Computed values

Calculations on SnSiO₄ (C2) with revPBE (remark: doubtful: it includes the strain energy of another functional's geometry) yield a formation energy of -1.87 eV/atom.